First-principles data

bare TiN(100) following sulfur adsorption, 11.2 × 10¹⁴ cm⁻² S added, 0.71 nm² cell by r2SCAN+rVV10 (remark: a rebuilt layer, which a real surface needn't reach; from a provisional projection) → arithmetic mean of the S-Ti ICOHP over added S atoms bonded to 3 Ti -3.07 eV, average S–Ti ICOBI of added S atoms coordinated to 3 Ti 0.62